{"formula": "CsCl-type BeNi", "case": "-0.8% (001) biaxial strain", "xc": "LAK", "volume [Å³ per atom]": 9}